Calculated properties

According to transition-state theory on HSE06-D3(BJ)//r2SCAN+rVV10, the reaction O-H* + PO(OMe)3 → O-PO(OMe)2* + MeOH (first ligand exchange) on α-cristobalite SiO2(101) surface with a single-silanol density of 4.9 nm⁻² (A = 1.63 nm² per surface cell) (remark: r2SCAN+rVV10 missed its lab check on barriers) has a log10 of the gas-surface reaction rate in s⁻¹ per free site at a reactant gas pressure of 1 Torr and 200 °C of -10.2, a log10 of the gas-surface reaction rate in s⁻¹ per free site at a reactant gas pressure of 1 Torr and 300 °C of -8.7, a log10 of the gas-surface reaction rate in s⁻¹ per free site at a reactant gas pressure of 1 Torr and 400 °C of -7.6, a lg(k/s⁻¹), adsorbed state → TS, at 100 °C of -14.7, a lg(k/s⁻¹), adsorbed state → TS, at 200 °C of -9.2 and a lg(k/s⁻¹), adsorbed state → TS, at 300 °C of -5.6.

At the optB88-vdW//rev-vdW-DF2 level, an adlayer of SiF on Si-terminated MnP-type RhSi(011) (axes b < a < c) (1.58 nm² cell) (remark: not checked against measurements) shows an average formation energy ΔE_form per adsorbed species at 0.6 adsorbates/nm², with gaseous HF, SiH4 and H2 as references of -1.81 eV, an average formation energy ΔE_form per adsorbed species at 2.5 adsorbates/nm², with gaseous HF, SiH4 and H2 as references of -2.06 eV, an average formation energy ΔE_form per adsorbed species at 5.1 adsorbates/nm², with gaseous HF, SiH4 and H2 as references of -1.98 eV, an average formation energy ΔE_form per adsorbed species at 7.6 adsorbates/nm², with gaseous HF, SiH4 and H2 as references of -1.78 eV and an average formation energy ΔE_form per adsorbed species at 10.1 adsorbates/nm², with gaseous HF, SiH4 and H2 as references of -1.59 eV.